formula & system & functional & remark & outward kinetic energy left to the MgF4 once it has escaped (estimated after a recoil of 17.76 eV) [eV] \\
\hline
initially bare MgO(100), with O replaced by 2 F at 2.8 per nm² & recoil ejection of MgF4 from the surface, kick along the outward normal to the group MgF4 as a whole with ligands that it shared with its neighbours, which has 4 F-Mg bonds to the surface and whose Mg is outermost, 1.41 nm² cell at 0 K & r²SCAN molecular dynamics & not checked against measurements; the fragment may still share charge with the slab where its flight was stopped & 0.81 \\